With r2SCAN+rVV10, we obtain for Nb2MoSe4S2 (R3m, rhombohedral) a largest spin magnetic moment in an atom-centered sphere of 0.49 μB.